DFT results

rMS-RPBEl gives a (100) slab of TiWCu (space group #129) (thickness t = 7.8 Å) a WF of 3.68 eV. DFT (LDA) predicts that a (001) slab of BaRh4Sn6 (space group #121) (thickness t = 14.4 Å) has a WF of 4.32 eV. TM predicts that a (0001)-oriented film of Cr3N2 (t ≈ 7 Å, outermost N atoms replaced with O) has a WF of 5.15 eV. DFT (r2SCAN) gives a (100) slab of paramontroseite VO2 (space group #62) (thickness t = 4.6 Å) a WF of 5.80 eV. In experiments on VO2 (P21/c), the work function is 4.81 eV. DFT (PBEsol) predicts that a (10-10) film of Mg2Eu (about 11 Å thick, with Ca for the outermost Eu) has a WF of 3.06 eV. r²SCAN+SOC gives the (010) surface of Zr5NbC6 (space group C2/m) (4.9 Å film) a WF of 3.26 eV. DFT (PBEsol) gives the (110) surface of half-Heusler VRuSb (space group F-43m) (12.7 Å film) a WF of 4.36 eV. optB88-vdW predicts that neutral S on the Mo site (SMo) (site 3 of 3) in a sheet of Ta2Mo3S10 (simulation box of 30 atoms) has a WF of 5.95 eV.